Calculated properties

Calculations on a neutral Zr vacancy in Hf5ZrN6 in R32 (48-atom cell, from the pure elements) with r2SCAN+SOC (remark: doubtful: it includes the strain energy of another functional's geometry) yield a formation energy E_f of 3.56 eV.